Task: estimate the r2SCAN result for the Rh-In-Sn compound Rh3In3Sn (space group #166).
Answer: maximum ρλ over the transport axes 15.4 ×10⁻¹⁶ Ω m²

Task: estimate the r²SCAN+rVV10 result for C2H12N2O7P2 (space group #2).
Answer: splitting of the top two valence bands 0.00 eV

Task: estimate the HSE06 result for LiAsSeS (space group #6).
Answer: computed smallest valence-to-conduction band separation at the same k-point 0.55 eV, computed electronic band gap Eg with SOC included 0.40 eV and computed direct band gap with SOC 0.40 eV

Task: estimate the r²SCAN+rVV10 result for C6H6N2O3 (space group #2).
Answer: average electron effective mass 4.50 mₑ

Q: What does r2SCAN give for Ti2NbMo3 (space group Cmmm)?
A: The ε2^inter(3 eV) is 19 and the ε2^inter(5 eV) is 15.

Task: estimate the r²SCAN+rVV10 result for Zn3SbI3 (space group Pm).
Answer: average electron effective mass 0.24 mₑ

Task: estimate the r2SCAN result for the Sc-Au-In compound Sc3Au4In (space group #123).
Answer: optical dielectric constant (real part, 633 nm) -2.3 and Im(ε) at 633 nm 11

Q: What does r²SCAN+rVV10 give for C10H21ClCuN3Si (space group #2)?
A: The electron DOS effective mass is 2.1 mₑ, the Nc at 300 K is 7.4e+19 per cm³, the E_CB2 − E_CB1 is 0.32 eV, the hole effective mass mp* is 20 mₑ, the mdh* is 11 mₑ and the VB effective density of states at 300 K is 9.6e+20 per cm³.

Task: estimate the r2SCAN result for the Zr-In-Al compound Zr3In2Al (space group #123).
Answer: E_form -0.5 eV atom⁻¹

Task: estimate the r2SCAN result for the manganese iron boride MnFeB2 (space group #38) (remark: metallic, and in good metals electrons carry most of the heat).
Answer: electronic contribution to the thermal conductivity (WF law, PBEsol, 300 K) 33 W/m-K, bulk modulus divided by modulus of rigidity 1.28, longitudinal wave velocity 8.59 km/s, transverse sound velocity 5.32 km/s, mean acoustic wave velocity 5.87 km/s, T_Debye 863 K and minimum lattice thermal conductivity κ_min 2.6 W/m-K

Task: estimate the r²SCAN shifted to the HSE06 gap result for Y3CuGeS7 (space group #173).
Answer: zero-frequency electronic refractive index 2.59, ε_inf 6.70, refractive index at 589 nm 2.75, birefringence Δn at long wavelengths 0.049, optical birefringence at 589 nm 0.070 and Abbe value 13

Task: estimate the r2SCAN result for the hafnium gallium carbide Hf3GaC (space group #63).
Answer: V/N 17 Å^3/atom

Q: What does r²SCAN shifted to the HSE06 gap give for the strontium bismuth gold oxide Sr2BiAuO6 (space group #12)?
A: The zero-frequency electronic refractive index is 2.16, the ε_inf is 4.66, the refractive index at 589 nm is 2.25, the birefringence Δn at long wavelengths is 0.244, the optical birefringence at 589 nm is 0.287 and the Abbe value is 15.

Task: estimate the r2SCAN result for the V-W-Cr compound V6WCr2 (space group #2).
Answer: number of electrons in occupied 3d states per V atom 4.0, EF-referenced center of mass of the occupied V 3d partial DOS -1.45 eV, number of electrons in occupied 5d states per W atom 5.1, EF-referenced center of mass of the occupied W 5d partial DOS -2.43 eV, number of electrons in occupied 3d states per Cr atom 5.2 and EF-referenced center of mass of the occupied Cr 3d partial DOS -1.78 eV

Q: What does r2SCAN give for the yttrium copper gold silicide YCuAuSi2 (space group #119)?
A: The average QTAIM atomic volume of Y is 15.3 Å3, the average QTAIM atomic volume of Cu is 13.7 Å3, the average QTAIM atomic volume of Au is 22.5 Å3 and the average QTAIM atomic volume of Si is 16.7 Å3.

Task: estimate the r²SCAN+rVV10 shifted to the HSE06 gap result for KLuGeSe3 (space group #11).
Answer: computed absorption edge offset above Eg 0.15 eV, energy at which direct absorption first reaches 10 per micrometre 2.17 eV, direct optical absorption coefficient α at λ = 589 nm 3.8 per μm and ideal solar cell efficiency for a 0.5 μm thick absorber with direct absorption only 25.8 %

Task: estimate the r2SCAN result for the Zr-Ti-Co compound Zr3TiCo8 (space group #160) (remark: metallic, and in good metals electrons carry most of the heat).
Answer: bulk modulus divided by modulus of rigidity 2.16, longitudinal wave velocity 5.80 km/s, transverse sound velocity 3.10 km/s, mean acoustic wave velocity 3.47 km/s, T_Debye 432 K and minimum lattice thermal conductivity κ_min 1.2 W/m-K

Task: estimate the r²SCAN+rVV10 result for ReSbO2F8 (space group #14).
Answer: number of electrons in occupied 2p states per O atom 4.4, occupied O 2p band centre relative to the VBM -1.88 eV, number of electrons in occupied 2p states per F atom 5.5 and occupied F 2p band centre relative to the VBM -2.24 eV

Q: What does r²SCAN+rVV10 shifted to the HSE06 gap give for C3H8ClNO4 (space group #14)?
A: The refractive index at 589 nm in a direction 33° from the a axis is 1.57, the RI at 589 nm (22° from the c axis) is 1.60 and the index of refraction along b at a wavelength of 589 nm is 1.60.

Q: What does r2SCAN give for the La-Cu-Zn compound La2Cu2Zn (space group #15)?
A: The absorption cross section per unit volume of a small sphere in water from 400 to 700 nm is 23 μm²/μm³ and the absorption cross section per unit volume of a small sphere in water from 700 to 1350 nm is 3.7 μm²/μm³.

Q: What does r2SCAN give for Hf4Bi2AsP (space group P-3m1)?
A: The unscreened free-electron (Drude) plasma energy is 2.37 eV, the minimum unscreened plasma energy over polarizations is 2.07 eV, the energy of the lowest plasmon mode is 18.01 eV, the solar absorptivity of the opaque material is 48 %, the luminous transmittance T_lum for a 10 nm thin film is 29 % and the spectral extent of optical hyperbolicity is 0.00 eV.

Q: What does r²SCAN+rVV10 give for C32H20Br4N6NiS4 (space group #2)?
A: The number of electrons in occupied 1s states per H atom is 0.6, the occupied H 1s band centre relative to the VBM is -7.61 eV, the number of electrons in occupied 3p states per S atom is 4.2, the occupied S 3p band centre relative to the VBM is -3.53 eV, the number of electrons in occupied 4p states per Br atom is 5.0 and the occupied Br 4p band centre relative to the VBM is -3.91 eV.

Task: estimate the r2SCAN result for LaGe5 (space group Immm).
Answer: free-carrier plasma frequency 6.13 eV, r.m.s. Fermi speed 8.44 ×10⁵ m/s, ρ·λ 12.0 ×10⁻¹⁶ Ω m², ħω_p,min 4.59 eV, maximum plasma energy ħω_p 6.78 eV and ρ0λ along the best axis 10.2 ×10⁻¹⁶ Ω m²

Q: What does r2SCAN give for the La-In compound La5In2 (space group #15)?
A: The V/N is 34 Å^3/atom.